First-principles data

RbInI₃ in P1̄ by DFT-HSE06 -> calculated VBM–CBM gap 2.94 eV
CmRhIr in Imma by DFT-r2SCAN -> calculated VBM–CBM gap 0.00 eV
MgMn2Se4 in Fd-3m by DFT-HSE06 -> calculated VBM–CBM gap 0.00 eV
Mn8O21 in P-1 by DFT-HSE06 -> calculated VBM–CBM gap 1.49 eV
C₉H₉N₃O₅ in P1̄ by DFT-HSE06 -> calculated VBM–CBM gap 3.24 eV
Rb₆PbBr₈ in R3̄ by DFT-HSE06 -> calculated VBM–CBM gap 4.93 eV
CaZn₂TcN₄ in Pmn2₁ by DFT-HSE06 -> calculated VBM–CBM gap 1.44 eV
Zr₄Ga₂Al₉Si in Pmmm by DFT-r2SCAN -> calculated VBM–CBM gap 0.00 eV
BaN in C2/m by DFT-HSE06 -> calculated VBM–CBM gap 1.25 eV
ZnIn2SnF6 in R-3 by DFT-r2SCAN -> calculated VBM–CBM gap 2.22 eV
K₂Sb₂TeS₃ in P1 by DFT-HSE06 -> calculated VBM–CBM gap 1.67 eV
Sr₃CaHf₄O₁₂ in Pm by DFT-HSE06 -> calculated VBM–CBM gap 5.91 eV
Cu2Te3 in C2/m by DFT-HSE06 -> calculated VBM–CBM gap 0.00 eV
RbCoCr₂O₈ in P1̄ by DFT-HSE06 -> calculated VBM–CBM gap 3.04 eV
Y4Zn in C2/m by DFT-r2SCAN -> calculated VBM–CBM gap 0.00 eV
Cs2AgH3 in C2/c by DFT-HSE06 -> calculated VBM–CBM gap 2.85 eV